DFT results

the gas-phase dissociative ionization e⁻ + TiF3(NMe2) → TiF3 + NMe2⁺ + 2 e⁻
functional: ωB97M-V//ωB97X-D3(BJ)
remark: not checked against measurements; a ground state's spin is unsure; the ion is taken intact, though it has a lower isomer
thermodynamic threshold energy at 0 K: 11.84 eV

neutral loss of PH₃ on electron ionization of gaseous ScCl₃(PH₃) (products: ScCl₃⁺ + PH₃ + 2 e⁻)
functional: ωB97M-V//ωB97X-D3(BJ)
remark: not checked against measurements
thermodynamic threshold energy at 0 K: 11.80 eV

appearance of O⁺ from gaseous PtOCl under electron impact (co-products: PtCl + 2 e⁻)
functional: B2GP-PLYP-D3(BJ)//ωB97X-D3(BJ)
remark: not checked against measurements; a ground state's spin is unsure
thermodynamic threshold energy at 0 K: 17.52 eV

electron-induced breakup of a free Ti(O)H₂ molecule into structurally rearranged TiH₂⁺, a neutral oxygen atom and 2 outgoing electrons
functional: B2GP-PLYP-D3(BJ)//ωB97X-D3(BJ)
remark: not checked against measurements
thermodynamic threshold energy at 0 K: 14.04 eV

gas-phase negative ion formation via e⁻ + TaCl₄Br → TaCl₄⁻ + Br
functional: B2GP-PLYP-D3(BJ)//ωB97X-D3(BJ)
remark: not checked against measurements; a ground state's spin is unsure
thermodynamic threshold energy at 0 K: 1.36 eV

the gas-phase dissociative ionization e⁻ + TiH2Cl → TiH2⁺ (rearranged) + Cl + 2 e⁻
functional: ωB97M-V//ωB97X-D3(BJ)
remark: not checked against measurements; unsure, as CCSD(T) disagrees
thermodynamic threshold energy at 0 K: 11.55 eV

gas-phase electron-impact dissociative ionization e + SbFBr → SbBr⁺ + F + 2e
functional: CCSD(T)//ωB97X-D3(BJ)
remark: not checked against measurements
thermodynamic threshold energy at 0 K: 12.54 eV

gas-phase electron-impact dissociative ionization e + SiCl₃(NH₃) → SiCl₂(NH₃)⁺ + Cl + 2e
functional: B2GP-PLYP-D3(BJ)//ωB97X-D3(BJ)
remark: not checked against measurements
thermodynamic threshold energy at 0 K: 9.95 eV

gas-phase dissociative electron attachment e⁻ + TeMeCl → TeMe + Cl⁻
functional: PBE0-D3(BJ)//ωB97X-D3(BJ)
remark: not checked against measurements
thermodynamic threshold energy at 0 K: -0.87 eV

dissociation of an isolated SiF₂(NiPr₂) molecule into SiF(NiPr₂) and F⁻ upon capture of a free electron
functional: PBE0-D3(BJ)//ωB97X-D3(BJ)
remark: not checked against measurements
thermodynamic threshold energy at 0 K: 1.29 eV

reaction SiF₂ClI(g) + e⁻ → SiF₂I⁺(g) + Cl⁻(g) + e⁻
functional: r²SCAN-D4//ωB97X-D3(BJ)
remark: not checked against measurements
thermodynamic threshold energy at 0 K: 9.35 eV

the gas-phase dissociative ionization e⁻ + GaH2(OH2) → GaH2⁺ + H2O + 2 e⁻
functional: B2GP-PLYP-D3(BJ)//ωB97X-D3(BJ)
remark: not checked against measurements
thermodynamic threshold energy at 0 K: 7.32 eV

the gas-phase dissociative ionization e⁻ + SiH3(NC4H8) → SiH3⁺ + NC4H8 + 2 e⁻, ligand: pyrrolidino
functional: PBE0-D3(BJ)//ωB97X-D3(BJ)
remark: not checked against measurements
thermodynamic threshold energy at 0 K: 11.78 eV

appearance of Cl⁺ from gaseous BHCl₂ under electron impact (co-products: BHCl + 2 e⁻)
functional: B2GP-PLYP-D3(BJ)//ωB97X-D3(BJ)
remark: not checked against measurements
thermodynamic threshold energy at 0 K: 18.03 eV

the gas-phase dissociative electron attachment e⁻ + ZrCl(NMe2) → Zr(NMe2) + Cl⁻
functional: r²SCAN-D4//ωB97X-D3(BJ)
remark: not checked against measurements; a ground state's spin is unsure
thermodynamic threshold energy at 0 K: 1.93 eV

gas-phase dissociative ionization e⁻ + Si(NEt2)(OMe)2 → Si(NEt2)(OMe) + OCH3⁺ (rearranged) + 2 e⁻
functional: ωB97M-V//ωB97X-D3(BJ)
remark: not checked against measurements
thermodynamic threshold energy at 0 K: 9.76 eV